At the r²SCAN level, orthorhombic Ag3Zn6Ga2BO12 [I222] (+0.75% (010) biaxial strain) shows a computed band gap of 0.49 eV. According to r²SCANh, trigonal Hg5ZnSTe5 [P3m1] (same cell size and shape as Cd5ZnSTe5) (remark: doubtful: the run may have ended in a false, metastable or unconverged electronic or spin state) has a computed band gap of 0.22 eV. At the WC level, cubic LiZrPdGa [P-43m] (same cell size and shape as LiZrPdAl) shows a computed band gap of 0.00 eV. According to PBEsol, orthorhombic Zr4Ti2MoBi [Amm2] has a computed band gap of 0.00 eV.